First-principles data

ordered W0.5Mo0.5 [P2_1/m, #11] / TPSS / average DOS within approximately ±0.2 eV of the Fermi level 0.530 states/eV per atom / average Fermi velocity 7.244 10⁵ m/s
CoBi2O6 [P-31m] / EV93 / average DOS within approximately ±0.2 eV of the Fermi level 0.285 states/eV per atom / spin polarization near the Fermi level -93.57 % / largest on-site spin moment 2.655 μ_B